Computed values

| Formula | Symmetry | Case | Theory | Remark | Result |
|---|---|---|---|---|---|
| Si (elemental silicon) | - | N–O complex (N(Si)–O(i)), charge +1, Cs symmetry, local vibrational mode: the 3rd highest of 3 | r²SCAN | - | proportion of the vibrational mode's kinetic energy localised on the nitrogen of the defect 0.65; kinetic energy fraction of the mode localized on a Si neighbor at 1.65 Å from the defect O 0.11; kinetic energy fraction of the mode localized on a Si neighbor at 1.61 Å from the defect O 0.06; kinetic energy fraction of the mode localized on a Si neighbor at 1.96 Å from the defect N 0.06; mode KE fraction on one Si at 2.08 Å from defect N (higher of 2 values) 0.02; mode KE fraction on one Si at 2.08 Å from defect N (lower of 2 values) 0.02 |
| alpha-quartz SiO2 | P3221 | C on Si's site next to Ge on Si's site, charge +1, C1 symmetry, local vibrational mode: the 2nd highest of 2 | r²SCAN | - | proportion of the vibrational mode's kinetic energy localised on the carbon of the defect 0.68; highest single-atom kinetic energy fraction of the mode among 3 O neighbors at 1.28 Å from the defect C atom 0.14; mode kinetic energy fraction on O at 1.28 Å from the defect C atom (2nd highest value among 3 such neighbors) 0.13; kinetic energy distribution (KED) fraction for the 3rd most contributing of 3 O atoms located 1.28 Å from the defect C 0.02; vibration angle of the defect's C atom with respect to the c-axis 69 deg |
| baddeleyite-type hafnium(IV) oxide | - | Al–H complex (Al(Hf)–H(i)), charge -2, C1 symmetry, local vibrational mode: the 2nd highest of 3 | r²SCAN | - | proportion of the vibrational mode's kinetic energy localised on the hydrogen of the defect 0.96 |
| 4H-carborundum | - | C–Sc complex (CSi–ScSi), 4H polytype, charge 0, Cs symmetry, local vibrational mode: the 4th highest of 4, mostly of atoms other than the defect's C, in a phonon gap | r²SCAN | - | squared amplitude of the mode's normalized mass-weighted eigenvector on one C atom 1.42 Å from the defect's C 0.48; squared amplitude of the mode's normalized mass-weighted eigenvector on one C atom 1.56 Å from the defect's C 0.09; proportion of the vibrational mode's kinetic energy localised on the carbon of the defect 0.08; squared amplitude of the mode's normalized mass-weighted eigenvector on one C atom 1.55 Å from the defect's C 0.07; fraction of the mode's kinetic energy on a nearby Sc atom 0.03 |
| GaN (gallium mononitride) | - | Al–H complex (Al(Ga)–H(i)), charge +1, Cs symmetry, local vibrational mode: the 6th highest of 6, in a phonon gap | r²SCAN | - | proportion of the vibrational mode's kinetic energy localised on the aluminum of the defect 0.46; squared amplitude of the normalised mass-weighted eigenvector on one N atom at a distance of 1.01 Å from the defect H 0.07; highest single-atom kinetic energy fraction of the mode among 3 N neighbors at 1.88 Å from the defect Al atom 0.04; mode kinetic energy fraction on N at 1.88 Å from the defect Al atom (2nd highest value among 3 such neighbors) 0.03; kinetic energy distribution (KED) fraction for the 3rd most contributing of 3 N atoms located 1.88 Å from the defect Al 0.03; vibration angle of the defect's Al atom with respect to the c-axis 63 deg |
| β-trisilicon tetranitride | P6_3/m, No. 176 | O–O complex (O(i)–O(i)), charge -2, C1 symmetry, local vibrational mode: the only one found about its light atoms, an asymmetric N-N-Si stretch | r²SCAN | the defect has a further local mode, which wasn't calculated; may lie within the host's longitudinal optical band | proportion of the vibrational mode's kinetic energy localised on the nitrogen of the defect 0.54; normalised kinetic energy distribution (KED) weight in the mode for a neighbouring N atom 1.45 Å away from the defect's N 0.29; kinetic energy fraction of the mode localized on a Si neighbor at 1.61 Å from the defect O 0.08; vibration angle of the defect's N atom with respect to the c-axis 88 deg |